Calculated properties

DFT (r2SCAN) gives Sn substituting for Ir in L12 Ir3Nb (on 1 of 24 sublattice sites) an energy of substitution of 1.56 eV.

PET-OMat-S (machine-learned potential) gives Ti substituting for Nb in HfMo3Nb2 (#123) (on 1 of 8 sublattice sites) an energy of substitution of 0.14 eV.

hybrid DFT (HSE06) predicts that Pb substituting for P (3-fold site) in MgP2 (#64) (on 1 of 48 sublattice sites) has an energy of substitution of 2.30 eV.

r²SCAN+D3(BJ)-ATM gives P substituting for O (site 1 of 6) in BiO6VZn2 (#2) (on 1 of 24 sublattice sites) an energy of substitution of 6.01 eV.

DFT-PBEsol predicts that Ge substituting for Si in Co3Si (#140) (on 1 of 8 sublattice sites) has an energy of substitution of 1.05 eV.

DFT (r2SCAN) predicts that Tl substituting for In (site 1 of 2) in Cu2In2S5Zn (#1) (on 1 of 8 sublattice sites) has an energy of substitution of 1.33 eV.

mBEEF gives Br substituting for S in CdSTe2Zn2 (#44) (on 1 of 5 sublattice sites) (remark: doubtful: it includes the strain energy of another functional's geometry) an energy of substitution of 1.12 eV.

rMS-RPBEl predicts that Zr substituting for Fe in Heusler Co2FeGe (#225) (on 1 of 8 sublattice sites) (remark: doubtful: it includes the strain energy of another functional's geometry) has an energy of substitution of -0.22 eV.

DFT (r2SCAN) gives Cd substituting for In in InLaPdPt (#160) (on 1 of 8 sublattice sites) an energy of substitution of 0.42 eV.

DFT-PBEsol predicts that Sn substituting for As (site 1 of 4) in As4GaIn5Sb2 (#156) (on 1 of 12 sublattice sites) has an energy of substitution of 1.06 eV.

vdW-DF3-opt1 predicts that Ge substituting for Ga in Ga2O9Sr3Ta (#164) (on 1 of 4 sublattice sites) (remark: doubtful: it includes the strain energy of another functional's geometry) has an energy of substitution of -1.37 eV.

r²SCAN+rVV10 gives F substituting for O (site 2 of 2) in a sheet of Cl2MoO2 (on 1 of 8 sublattice sites) (remark: doubtful: it includes the strain energy of another functional's geometry) an energy of substitution of -0.81 eV.

DFT-PBEsol gives As substituting for S (4-fold site) in BiBrCaS2 (#12) (on 1 of 12 sublattice sites) an energy of substitution of 2.43 eV.

SevenNet-0 (machine-learned potential) predicts that Hf substituting for Zr in K2O6TaZr (#225) (on 1 of 4 sublattice sites) has an energy of substitution of -0.67 eV.

DFT (r2SCAN) predicts that Cd substituting for Al (site 2 of 3) in Al3In2P5 (#8) (on 1 of 9 sublattice sites) has an energy of substitution of 2.08 eV.

DFT (r2SCAN) gives Sc substituting for Al in AlCo2Si2 (#164) (on 1 of 9 sublattice sites) an energy of substitution of 0.58 eV.

r²SCAN+SOC predicts that Pt substituting for Nb (11-fold site) in Nb5Si3 (Fmmm) (1 in 20) (remark: doubtful: it includes the strain energy of another functional's geometry) has an energy of substitution of 1.34 eV.

PET-OMat-S (machine-learned potential) gives Cu substituting for Al (site 2 of 2) in Al4Zr2C5 (C2/m) (1 in 12) an energy of substitution of 2.73 eV.

DFT (r2SCAN) gives F substituting for O (site 3 of 5) in Gd3TaO7 (C2221) (1 in 28) an energy of substitution of 0.62 eV.

vdW-DF-C09 gives Na substituting for Nb (site 2 of 2) in NbSe2 (#194) (on 1 of 12 sublattice sites) (remark: doubtful: it includes the strain energy of another functional's geometry) an energy of substitution of 2.82 eV.

DFT-PBEsol gives Co substituting for Ni (site 2 of 3) in Ni3RuTi4 (#123) (on 1 of 12 sublattice sites) an energy of substitution of -0.08 eV.

hybrid DFT (HSE06) gives Ge substituting for Sn in Ag2FeS4Sn (#42) (on 1 of 4 sublattice sites) (remark: doubtful: it includes the strain energy of another functional's geometry) an energy of substitution of 0.09 eV.

vdW-DF-cx gives Sn substituting for Pb in pyrite-type O2Pb (#205) (on 1 of 16 sublattice sites) (remark: doubtful: it includes the strain energy of another functional's geometry) an energy of substitution of -2.26 eV.

hybrid DFT (HSE06) gives Se substituting for I in Mo3S3I (R-3) (1 in 4) an energy of substitution of 0.09 eV.

hybrid DFT (HSE06) predicts that Nb substituting for Cd in CdSe (#225) (on 1 of 16 sublattice sites) (remark: doubtful: it includes the strain energy of another functional's geometry) has an energy of substitution of 1.26 eV.

PBEsol+SOC predicts that Lu substituting for U in UV2 (#227) (on 1 of 8 sublattice sites) has an energy of substitution of 0.65 eV.

DFT (r2SCAN) gives Sc substituting for Ta in Co2CuTa (#123) (on 1 of 8 sublattice sites) an energy of substitution of -0.20 eV.

hybrid DFT (HSE06) gives Ag substituting for Au in AuNi2Se3 (#164) (on 1 of 6 sublattice sites) an energy of substitution of -0.43 eV.

MACE-MPA-0 (machine-learned potential) predicts that P substituting for S (site 3 of 7) in Mo3S7SeTa (#156) (on 1 of 28 sublattice sites) (remark: doubtful: it includes the strain energy of another functional's geometry) has an energy of substitution of 1.50 eV.

DFT (r2SCAN) predicts that Zn substituting for Au (6-fold site) in Au7InSn2Sb2 (Fmmm) (1 in 14) (remark: doubtful) has an energy of substitution of 0.33 eV.

PET-OMAD-S (machine-learned potential) predicts that In substituting for Sn (site 1 of 2) in Pb2S3Se3Sn4 (#10) (on 1 of 8 sublattice sites) has an energy of substitution of 0.09 eV.

r²SCAN+rVV10 gives Sr substituting for Rb (5-fold site) in Rb2S3Si (#12) (on 1 of 12 sublattice sites) an energy of substitution of 0.37 eV.